Simulation summary

Within r2SCAN meta-GGA, the (100) surface of Mn2FeIr5 (Amm2) (slab: large) is found to have a ΔE_N* (r2SCAN) of -0.36 eV, a ΔE_O* (r2SCAN) of -0.43 eV and a r2SCAN-calculated ΔΔE_ads(N − O) of 0.07 eV.